Computed values

Formula; System; Method; Remark; ⁷¹Ga quadrupolar coupling constant C_Q [MHz]
am-InGaZnO4; "Ga atom (bonded to 4 O; 2.07 Å from the defect) at an O vacancy (charge +2; the missing O was bonded to 1 Ga and 3 Zn; nearest metals Zn at 2.1 Å, Zn at 2.1 Å, Ga at 2.1 Å, Zn at 2.3 Å and Ga at 3.1 Å)"; LAK on r²SCAN geometries; "such values missed their lab check; a learned potential made the glass"; 13.1